Simulation summary

orthorhombic C<sub>17</sub>H<sub>18</sub>OS<sub>2</sub> (space group Iba2) by r2SCAN+rVV10 -> electrons per atom (filled shells, S 3p) 4.0, band centre from the valence band top (filled shells, S 3p) -2.24 eV
MgHfCuIn (space group P4mm) by r2SCAN meta-GGA -> hydrostatic bulk modulus 73.4 GPa
triclinic C<sub>24</sub>H<sub>32</sub>N<sub>10</sub>O<sub>10</sub>Zn (space group P-1) by r2SCAN+rVV10 shifted to the HSE06 gap -> refractive index at long wavelengths 1.75, electronic permittivity 3.07, refractive index at 589 nm 1.80, birefringence at long wavelengths 0.432, birefringence at 589 nm 0.507, Abbe number 18
rhombohedral Au<sub>4</sub>LaCa<sub>2</sub>Ba (space group R-3m) by r2SCAN meta-GGA -> plasma frequency 3.82 eV, rms Fermi velocity 5.28 ×10⁵ m/s, resistivity times mean free path 18.8 ×10⁻¹⁶ Ω m², lowest plasma frequency 2.77 eV, highest plasma frequency 4.25 eV, resistivity times mean free path along best axis 15.4 ×10⁻¹⁶ Ω m²
tetragonal ReAc<sub>2</sub>O<sub>5</sub> (space group I4/m) by r2SCAN meta-GGA -> electron effective mass 8.30 electron masses
monoclinic PtTe<sub>5</sub> (space group P2/m) by r2SCAN+rVV10 -> formation energy -0.17 eV per atom
monoclinic AlGe (space group Cm) by r2SCAN meta-GGA -> mean interband ε2 from 800 to 2500 nm 20
tetragonal Zn<sub>5</sub>AuCo (space group P4/mmm) by r2SCAN meta-GGA -> states at the Fermi level per eV per atom of its element (Co 3d) 0.75, states at the Fermi level per eV per atom of its element (Au 5d) 0.046, states at the Fermi level per eV per atom of its element (Zn 3d) 0.007